Computed values

At the r2SCAN on HSE06 geometries level, an Al–N defect pair (Al_Zn–N_O) in InGaZnO₄ (space group P2/m) (Ga and Zn ordered in rows, charge +1, spin 1/2, on the O site with 2 Ga and 2 Zn at a mean 2.03 Å, about Cs symmetry, nucleus: O with 2 Ga at 1.89 to 2.17 Å and 2 Zn at 1.96 to 1.99 Å, 2.81 Å from the atom with the most spin, mean of 2 alike) (remark: the sign means little, as η is near 1) shows a quadrupolar coupling constant χ of oxygen-17 of 2.50 MHz.